First-principles data

an isolated neutral Rb–Xe atom pair (lowest-energy state found, separate α and β spatial orbitals) was studied in scalar-relativistic r²SCAN, where its S² expectation value at an internuclear distance of 3.5 Å equals 0.75, its S² expectation value at an internuclear distance of 3.75 Å equals 0.75 and its S² expectation value at an internuclear distance of 4 Å equals 0.75. Within r²SCAN with spin–orbit coupling + Boltzmann transport with a constant relaxation time, hexagonal Zr5CSb3 (space group P63/mcm, No. 193) (crystal structure from r2SCAN) (remark: the same calculation in r2SCAN missed its lab check on Hall coefficients for a constant mean free path) is found to have an ordinary Hall effect (OHE) coefficient in a weak a-axis magnetic field at 295 K (negative for electrons) of -4.00 ×10⁻¹⁰ m³/C, a low-field ordinary RH (295 K, H ∥ c) of -25.4 ×10⁻¹⁰ m³/C and an orientationally averaged weak-field ordinary Hall coefficient at 295 K of -11.1 ×10⁻¹⁰ m³/C.